Computed values

WC predicts that tetragonal BaPd$_{2}$P$_{2}$ [P4/mmm] (using the BaPd$_{2}$As$_{2}$ cell parameters) (remark: doubtful) has a DOS near E$_{F}$ (about ±0.2 eV) of 0.273 states/eV per atom. PBEsol+SOC predicts that LiNi6In3Sb3 [P-6m2] has a computed band gap of 0.00 eV.